1. trigonal As1 Ir1 Mg1 O6 in P-31c, No. 163, 193Ir Mössbauer spectrum: r²SCAN ΔE_Q(Ir) 0.93 mm/s, EFG V_zz (Ir) 6.01 ×10²¹ V/m², η_Q(Ir) 0.00
2. orthorhombic Au1 Ge1 Zr1 in Pnma, No. 62, 197Au Mössbauer spectrum: r²SCAN ΔE_Q(Au) 1.00 mm/s, EFG V_zz (Au) 9.07 ×10²¹ V/m², η_Q(Au) 0.49